| compound | system | method | net atomic charge of palladium in the Hirshfeld scheme [e] | net Hirshfeld charge of the hydroxide ligand [e] | Hirshfeld partial charge on the hexafluoroacetylacetonate ligand [e] |
|---|---|---|---|---|---|
| gaseous Pd(OH)(hfac) | name: (hexafluoroacetylacetonato)(hydroxo)palladium | ωB97X-D3(BJ) | 0.72 | -0.32 | -0.40 |